First-principles data

- Ti4N5 in I4/m: r2SCAN+rVV10 elongation of the Wulff shape 1.01, equilibrium crystal shape (ECS) flatness 1, proportion of the equilibrium particle surface occupied by the dominant facet type 50 %, average surface energy of the equilibrium crystal shape 1.623 J m⁻², energy of formation of a 5 nm nanocrystal -1.654 eV atom⁻¹, equilibrium crystal shape (ECS) sphericity Ψ 0.86
- Sc2HfS4 in Cmmm: DFT (r2SCAN) elongation of the Wulff shape 1, equilibrium crystal shape (ECS) flatness 1, proportion of the equilibrium particle surface occupied by the dominant facet type 64 %, average surface energy of the equilibrium crystal shape 0.582 J m⁻², energy of formation of a 5 nm nanocrystal -1.947 eV atom⁻¹, equilibrium crystal shape (ECS) sphericity Ψ 0.82
- TiS5 in Cmcm: r2SCAN+D4 elongation of the Wulff shape 1.35, equilibrium crystal shape (ECS) flatness 2.26, proportion of the equilibrium particle surface occupied by the dominant facet type 52 %, average surface energy of the equilibrium crystal shape 0.23 J m⁻², energy of formation of a 5 nm nanocrystal -0.622 eV atom⁻¹, equilibrium crystal shape (ECS) sphericity Ψ 0.77
- Ni3V2O8 in Cmce: DFT (r2SCAN) elongation of the Wulff shape 1.07, equilibrium crystal shape (ECS) flatness 1.03, proportion of the equilibrium particle surface occupied by the dominant facet type 35 %, average surface energy of the equilibrium crystal shape 1.087 J m⁻², energy of formation of a 5 nm nanocrystal -1.880 eV atom⁻¹, equilibrium crystal shape (ECS) sphericity Ψ 0.95
- TiCoNi2 in Amm2: DFT (r2SCAN) elongation of the Wulff shape 1, equilibrium crystal shape (ECS) flatness 1.04, average surface energy of the equilibrium crystal shape 2.595 J m⁻², energy of formation of a 5 nm nanocrystal -0.114 eV atom⁻¹, equilibrium crystal shape (ECS) sphericity Ψ 0.96
- Li3MgPd2 in Pmm2: r2SCAN+rVV10 elongation of the Wulff shape 1.05, equilibrium crystal shape (ECS) flatness 1.387, proportion of the equilibrium particle surface occupied by the dominant facet type 32 %, average surface energy of the equilibrium crystal shape 0.92 J m⁻², energy of formation of a 5 nm nanocrystal -0.245 eV atom⁻¹, equilibrium crystal shape (ECS) sphericity Ψ 0.92
- TiSnO4 in Cmmm: DFT (r2SCAN) elongation of the Wulff shape 1.16, equilibrium crystal shape (ECS) flatness 1.21, proportion of the equilibrium particle surface occupied by the dominant facet type 37 %, average surface energy of the equilibrium crystal shape 1.29 J m⁻², energy of formation of a 5 nm nanocrystal -2.455 eV atom⁻¹, equilibrium crystal shape (ECS) sphericity Ψ 0.925
- Sm2BiO2 in I4/mmm: DFT (r2SCAN) elongation of the Wulff shape 1.01, equilibrium crystal shape (ECS) flatness 1, proportion of the equilibrium particle surface occupied by the dominant facet type 51 %, average surface energy of the equilibrium crystal shape 0.83 J m⁻², energy of formation of a 5 nm nanocrystal -2.742 eV atom⁻¹, equilibrium crystal shape (ECS) sphericity Ψ 0.90